Calculated properties

Crystal; Symmetry; System; Method; Orientationally averaged effective hole mass (harmonic average) [mₑ]
aluminum orthophosphate (AlPO4); I-4, tetragonal; +2.4% [110] uniaxial strain; revPBE; 3.355